Simulation summary

Compound, Space group, System, Method, Surface formation energy [J m⁻²]
Zr2Co2SnTe, I-42d, "(102) surface, no spin", r²SCAN+rVV10, 2.05
Mg8 Mn2 Ni3 O13(0 0 1), Cm, -, r²SCAN+U, 1.40
orthorhombic strontium hafnium oxide(1 2 1), Pnma, -, r²SCAN, 1.43
Na2SnGeBr6, R3, (11-23) surface, r²SCAN+rVV10, 0.21